Crystal	Symmetry	System	Functional	Remark	E_form [eV]
Mg2Pt3Si	R-3m	neutral Mg vacancy, 24-atom cell, from the pure elements	vdW-DF3-opt2	-	1.8
AlGaInN3	P63mc	neutral In-on-Al antisite, vs. pure elements, 48 atoms/cell	r2SCAN+D3(BJ)	-	3.0
SnAl2Ag9	P4/mmm	neutral C interstitial, vs. pure elements, 24 atoms/cell	r2SCAN+SOC	doubtful: it includes the strain energy of another functional's geometry	2.8
Al3Cu2Ir	P4/mmm	neutral N interstitial, vs. pure elements, 24 atoms/cell	r2SCAN-L	doubtful: it includes the strain energy of another functional's geometry	0.8
PtSSe	P3m1	neutral Pt-on-Se antisite (site 2 of 3), vs. pure elements, 36 atoms/cell	rev-vdW-DF2	-	0.9
Zn4Mg4Ba3	I-42m	neutral missing Zn atom, vs. pure elements, 33 atoms/cell	MS0	doubtful: it includes the strain energy of another functional's geometry	0.4
Ge4Si	C2/m	neutral missing Ge atom (site 4 of 4), Si-rich limit, 30-atom supercell	PET-MAD-S 1.6 (machine-learned potential)	-	2.7
GaIr2LaGe	P4/nmm	neutral Ga-on-Ge antisite, vs. pure elements, 30 atoms/cell	PET-OMAD-S (machine-learned potential)	-	0.3
In3Ag2Au3	C2/m	neutral Au-on-In antisite (next to 3 Ag, 5 Au and 2 In), vs. pure elements, 24 atoms/cell	PBEsol	-	0.3
Ga3InP2As2	Amm2	neutral missing P atom (next to 4 Ga), vs. pure elements, 32 atoms/cell	r2SCAN+D3(BJ)-ATM	-	3.9
Ta2Nb5Pd	I4/mmm	neutral Ta-on-Pd antisite, 32-atom cell, from the pure elements	PET-OMat-S (machine-learned potential)	-	0.3
Pd3Pt2Ba8	C2/m	neutral missing Pd atom (site 1 of 2), vs. pure elements, 26 atoms/cell	PET-OMAD-S (machine-learned potential)	-	0.5
Cu4AuGd	F-43m	neutral missing Au atom, vs. pure elements, 24 atoms/cell	PET-OMat-S (machine-learned potential)	-	2.0
SnSr2O4	Pbam	neutral missing Sr atom, vs. pure elements, 28 atoms/cell	PBEsol	-	8.6
SnIn3Cu8	Cm	neutral missing In atom (next to 12 Cu and 4 In), vs. pure elements, 36 atoms/cell	LDA	doubtful: it includes the strain energy of another functional's geometry	0.8
MoV3	Fm-3m	neutral missing Mo atom, V-rich limit, 32-atom supercell	HSE06	doubtful: it includes the strain energy of another functional's geometry	3.3